Calculated properties

[PBE0@PBE] ordered W0.5Mo0.5O3 (No. 103), (001) biaxial strain, ε∥ = -2.25%, ε⊥ = 0: computed Eg = 3.24 eV
[HSE06@PBE] ferroelectric LiNbO3, [11-20] axis strained by -1.5%, remaining dimensions unchanged: computed Eg = 5.45 eV; vs experiment: unstrained LiNbO3 (R3c): band gap = 4.19 eV (ultraviolet reflectivity)